First-principles data

Task: estimate the r2SCAN on HSE06 geometries result for a defect pair of a Ta substitutional on Hf and a La substitutional on Hf in ferroelectric orthorhombic hafnium oxide (charge -1, spin 1/2, about C1 symmetry, nucleus: Hf with 7 O at 2.04 to 2.23 Å, 3.5 Å from the atom with the most spin) (remark: hardly checked against measurements for such a metal; the electron may be partly the host's own; the isotropic part lacks core polarization).
Answer: ¹⁷⁷Hf Fermi contact hyperfine interaction 14.8 MHz and axial part (A∥ − A_iso)/2 of the ¹⁷⁷Hf hyperfine tensor -0.43 MHz